Simulation summary

Within HSE06 ΔSCF on r2SCAN+rVV10 geometries, a Ti atom (bonded to 4 Cl, and to O of the surface) of intact adsorbed TiCl4 on ZrO2(-111) (monoclinic, clean surface) (at a coverage of 0.75/nm²) (remark: not checked against measurements; less sure, as electrons probably drifted into a level that the hole pulls down; less sure for a transition metal in a compound) is found to have a Ti 2p3/2 core-level shift with respect to Ti bound to 4 Cl atoms in gaseous TiCl4 of -1.56 eV.
A surface Ti atom (bonded to 5 O, and to O of the adsorbate; 1.5 Å below the adsorbate-free surface's top heavy atom) beside the adsorbed product of the step O-Ti(OMe)3* + H2O → O-Ti(OH)(OMe)2* + MeOH (earlier: Ti(OMe)4 monomer binds at O-H and loses OMe as MeOH) on hydroxylated (001) face of anatase-phase TiO2 bearing 4.7 terminal OH groups per square nanometer (at a coverage of 0.78/nm²) was studied in PBEsol ΔSCF on r2SCAN+rVV10 geometries (remark: its lab check passed, but had no case like this; the real surface's full reconstruction is left out; the product may have lower forms; less sure for a transition metal in a compound), where its Ti 2p3/2 binding energy shift relative to the substrate peak equals -0.07 eV.